First-principles data

r2SCAN on r2SCAN+rVV10 geometries gives a t-Hf0.5Zr0.5O2 (101) slab in vacuum (P42/nmc, 6 cation layers) (indexed on a 3.6 × 3.6 × 5.2 Å cell, Hf and Zr in alternate planes, with 2 H2O taken up on each face, doped with 2 Y for Hf and 1 O vacancy per 45 Å² cell, dopants in the outermost cation layer at the face with the higher vacuum level before doping) (remark: the same calculation in r2SCAN+rVV10 missed its lab check) a segregation energy from the film's middle (negative if favorable) of -0.403 eV per Y.